r2SCAN+rVV10 gives the etch step (*Si)2(*SiH)SiH + H(g) → (*Si)2SiH2 + *SiH (H• breaking the Si-Si dimer bond; doped with P; P in place of a subsurface Si, two bonds from the site) on Si(100)-(2×1), with one H on each dimer atom (1.18 nm² cell) (remark: not checked against measurements; a state is metallic, and so sensitive to the k-mesh; the radical is already chemically bound) an energy of adsorption before reaction (negative = favourable) of -1.31 eV.
rev-vdW-DF2//r2SCAN+rVV10 predicts that the reaction O-WF5* + glycol → O-WF4(OCH2CH2OH)* + HF (co-reactant's ligand exchange; following O-H* + WF6 → O-WF5* + HF; the grafted W is bonded to one O of the surface) on α-cristobalite SiO2(101) at a hydroxyl coverage of 4.9 nm⁻² (one OH per silanol Si) (lateral cell size 1.63 nm²) (remark: not checked against measurements) has a pre-reaction adsorption energy (negative = energetically favorable) of -1.03 eV, an overall reaction energy ΔE (isolated reactants → isolated products) of -0.49 eV, a ΔE_rxn (separated reactants → separated products, best site found) of -0.58 eV, an energy change on going from infinitely separated reactants to surface-bound products, before any desorb of -1.03 eV and an E_des of the gas-phase product of 0.54 eV.
ωB97M-V//r2SCAN+rVV10 predicts that the ligand transfer F* + GaCl3 → Cl* + GaFCl2, which hands Cl to a top In atom (originally bonded to 3 O and 3 F) on fluorinated bixbyite In2O3(111) with 3.4 F/nm² (A = 1.78 nm² per surface cell) (remark: not checked against measurements; the reagent may bind far more strongly at the surface's O) has an adsorption energy of the reactant in the initial state, negative when bound of -2.16 eV.
RPBE//r2SCAN+rVV10 gives the etch step *GaBr + HBr(g) → *GaBr-Br + H (on 1 P), where Br is shared with Ga (HBr splitting its H-Br bond; once the site has reacted with 1 HBr) on bare GaP(110) (1.25 nm² cell) (remark: not checked against measurements) an adsorption energy of the reactant in the initial state, negative when bound of -0.19 eV.
r2SCAN+rVV10 predicts that the reaction N-Zr(C5H5)(NH2)2* + NH3 → N-Zr(NH2)3* + CpH (co-reactant's ligand exchange; following N-H* + ZrCp(NMe2)3 → N-Zr(C5H5)(NMe2)2* + HNMe2 and then N-Zr(C5H5)(NMe2)2* + NH3 → N-Zr(C5H5)(NH2)(NMe2)* + HNMe2 and then N-Zr(C5H5)(NH2)(NMe2)* + NH3 → N-Zr(C5H5)(NH2)2* + HNMe2; the grafted Zr is bonded to one NH of the surface) on NH2/NH-terminated β-Si3N4(0001) (6.0 and 6.0 nm⁻², respectively) (lateral cell size 1.50 nm²) (remark: not checked against measurements) has a pre-reaction adsorption energy (negative = energetically favorable) of -0.76 eV, an overall reaction energy ΔE (isolated reactants → isolated products) of 1.21 eV, a ΔE_rxn (separated reactants → separated products, best site found) of 1.09 eV, an energy change on going from infinitely separated reactants to surface-bound products, before any desorb of 0.90 eV and an E_des of the gas-phase product of 0.31 eV.
rev-vdW-DF2//r2SCAN+rVV10 predicts that the reaction Si-H* + SiH2(NEt2)2 → Si-SiH2(NEt2)* + HNEt2 (ligand exchange on a hydrogen-ended surface) on Si0.5Ge0.5(100)-(2×1), with one H on each dimer atom (1.22 nm² cell) (remark: not checked against measurements; one random arrangement of the alloy) has a ΔE_ads before reaction (negative if bound) of -0.61 eV and a reaction energy ΔE, separated reactants → separated products of 0.01 eV.
RPBE//r2SCAN+rVV10 gives the reaction AsH3(g) → AsH2* + H* (dissociative adsorption; AsH2 goes to the Ga atom and H to the As atom) at two bonded surface atoms (bare Ga and bare As) on clean (110) surface of GaAs strained in-plane by −1.5% (lateral cell area of 1.31 nm²) (remark: not checked against measurements) a ΔE_ads before reaction (negative if bound) of -0.04 eV, an energy change on going from the separated reactants to the product of 0.44 eV and an energy of the product at the best site found, relative to the separated reactants of -0.11 eV.
rev-vdW-DF2//r2SCAN+rVV10 predicts that the etch step Br2(g) → Br (on a further Ge) + Br (on the site's own Ge), with the surface's Ge-Ge and Ge-Ge (the named bond) parted, and Ge-H formed (the first reaction of Br2 near the Ge-Ge back bond of (*Ge)3GeH) on Ge(111), with one H on each top Ge atom (1.25 nm² cell) (remark: not checked against measurements) has an energy of adsorption before reaction (negative = favourable) of -0.46 eV and an E_rxn (product minus isolated reactants) of -0.66 eV.
HSE06-D3(BJ)//r2SCAN+rVV10 predicts that the ligand transfer F* + SiCl4 → Cl* + SiFCl3, which hands Cl to a top Al atom (originally bonded to 3 O and 3 F; already with 2 Cl in place of as many F) on fluorinated α-phase Al2O3(0001) with 15.3 F per square nanometre (A = 1.37 nm² per surface cell) (remark: not checked against measurements) has an adsorption energy of the reactant in the initial state, negative when bound of -0.48 eV.
r2SCAN+rVV10 gives the reaction C2H2(g) → C2H2* (addition to dangling bonds; one C atom bonds to each site) at two top atoms that face each other across a trough (bare C and bare C) on otherwise hydrogen-terminated diamond(110) (lateral cell area of 1.07 nm²) (remark: not checked against measurements) a ΔE_ads before reaction (negative if bound) of -0.26 eV and an energy change on going from the separated reactants to the product of -4.61 eV.
ωB97M-V//r2SCAN+rVV10 predicts that the reaction H(g) + CH3* → CH2* + H2(g) (abstraction by a radical) at a surface Si atom on otherwise H-terminated 4H-SiC(0001) (neighbouring Si capped by H, 0.98 nm² simulation cell) (remark: not checked against measurements) has a ΔE_ads before reaction (negative if bound) of 0.04 eV, a reaction energy excluding product desorption (separated reactants to adsorbed products) of -0.09 eV and a desorption energy of the gas-phase product of 0.04 eV.
r2SCAN+rVV10 predicts that the reaction O-H* + InMe3 → O-InMe2* + CH4 (first ligand exchange) on hydroxylated m-HfO2(-111), OH_t = 2.3 nm⁻² and OH_br = 2.3 nm⁻² (t = terminal, br = bridging) (lateral cell area of 1.31 nm²) (remark: not checked against measurements) has a ΔE_ads before reaction (negative if bound) of -1.43 eV, a reaction energy ΔE, separated reactants → separated products of -1.84 eV, a reaction energy ΔE, separated reactants → separated products, at the most favorable site found of -2.25 eV, a reaction energy excluding product desorption (separated reactants to adsorbed products) of -2.14 eV and a desorption energy of the gas-phase product of 0.30 eV.